Calculated properties

compound	symmetry	functional	result
FePd3	R-3m	r²SCAN	interband ε2 (0.5 eV) 57; interband ε2 (0.75 eV) 46; interband ε2 (1 eV) 38; interband ε2 (1.25 eV) 34; interband ε2 (1.5 eV) 26; interband ε2 (2 eV) 21
ScZr2Zn	Immm	r²SCAN	interband ε2 (0.5 eV) 70; interband ε2 (0.75 eV) 34; interband ε2 (1 eV) 28; interband ε2 (1.25 eV) 31; interband ε2 (1.5 eV) 30; interband ε2 (2 eV) 22
La2ScPt3Si4	P-4m2	r²SCAN	interband ε2 (3 eV) 11; interband ε2 (5 eV) 9.0
Y3Pd3Zn	Cmcm	r²SCAN	interband ε2 (3 eV) 7.2; interband ε2 (5 eV) 6.7
LaNiPdAl	R3m	r²SCAN	interband ε2 (0.5 eV) 65; interband ε2 (0.75 eV) 27; interband ε2 (1 eV) 24; interband ε2 (1.25 eV) 19; interband ε2 (1.5 eV) 19; interband ε2 (2 eV) 17
SrAg3Ga2	C2/m	r²SCAN	interband ε2 (0.5 eV) 80; interband ε2 (0.75 eV) 53; interband ε2 (1 eV) 50; interband ε2 (1.25 eV) 34; interband ε2 (1.5 eV) 20; interband ε2 (2 eV) 10
Mg5RhPt4	P4/mmm	r²SCAN	interband ε2 (3 eV) 8.3; interband ε2 (5 eV) 5.0
BaAg6Se4	P-6m2	r²SCAN	interband ε2 (0.5 eV) 5.9; interband ε2 (0.75 eV) 5.2; interband ε2 (1 eV) 5.4; interband ε2 (1.25 eV) 5.4; interband ε2 (1.5 eV) 4.6; interband ε2 (2 eV) 4.2
Zr4AgAuN2	Amm2	r²SCAN	interband ε2 (0.5 eV) 47; interband ε2 (0.75 eV) 38; interband ε2 (1 eV) 31; interband ε2 (1.25 eV) 34; interband ε2 (1.5 eV) 31; interband ε2 (2 eV) 19
BaMg2CoH8	P-3m1	r²SCAN	interband ε2 (3 eV) 0.46; interband ε2 (5 eV) 2.0
Ba2HfIrO6	Fm-3m	r²SCAN	interband ε2 (3 eV) 1.6; interband ε2 (5 eV) 4.1
As	P-3m1	r2SCAN+rVV10	interband ε2 (0.5 eV) 0.00; interband ε2 (0.75 eV) 0.00; interband ε2 (1 eV) 0.01; interband ε2 (1.25 eV) 0.07; interband ε2 (1.5 eV) 0.84; interband ε2 (2 eV) 3.7
Ca5Pt3	P63/mcm	r²SCAN	interband ε2 (0.5 eV) 42; interband ε2 (0.75 eV) 42; interband ε2 (1 eV) 26; interband ε2 (1.25 eV) 28; interband ε2 (1.5 eV) 28; interband ε2 (2 eV) 13
LaAg7Al5	Imm2	r²SCAN	interband ε2 (0.5 eV) 73; interband ε2 (0.75 eV) 69; interband ε2 (1 eV) 59; interband ε2 (1.25 eV) 42; interband ε2 (1.5 eV) 33; interband ε2 (2 eV) 22
Zr3Pd2ZnAl3	P-62m	r²SCAN	interband ε2 (3 eV) 13; interband ε2 (5 eV) 9.6
ScMg2Ni	I4/mmm	r²SCAN	interband ε2 (3 eV) 12; interband ε2 (5 eV) 5.4
LaAgZn2	Pnma	r²SCAN	interband ε2 (3 eV) 8.5; interband ε2 (5 eV) 5.9
Ta2Nb6W	P-1	r²SCAN	interband ε2 (0.5 eV) 65; interband ε2 (0.75 eV) 19; interband ε2 (1 eV) 11; interband ε2 (1.25 eV) 11; interband ε2 (1.5 eV) 12; interband ε2 (2 eV) 17
WMoRhPt	Pmmm	r²SCAN	interband ε2 (3 eV) 27; interband ε2 (5 eV) 13
Sc3AlSi2	Immm	r²SCAN	interband ε2 (3 eV) 14; interband ε2 (5 eV) 11
Fe3Al2Si4	Cmcm	r²SCAN	interband ε2 (0.5 eV) 11; interband ε2 (0.75 eV) 7.3; interband ε2 (1 eV) 7.4; interband ε2 (1.25 eV) 8.0; interband ε2 (1.5 eV) 12; interband ε2 (2 eV) 13
LaO	P63/m	r2SCAN+rVV10	interband ε2 (0.5 eV) 15; interband ε2 (0.75 eV) 7.2; interband ε2 (1 eV) 9.7; interband ε2 (1.25 eV) 14; interband ε2 (1.5 eV) 14; interband ε2 (2 eV) 6.4
Y4AlSe3	Cmmm	r2SCAN+rVV10	interband ε2 (3 eV) 5.9; interband ε2 (5 eV) 5.8
TiNb2Mn	I4/mmm	r²SCAN	interband ε2 (0.5 eV) 66; interband ε2 (0.75 eV) 51; interband ε2 (1 eV) 50; interband ε2 (1.25 eV) 40; interband ε2 (1.5 eV) 34; interband ε2 (2 eV) 29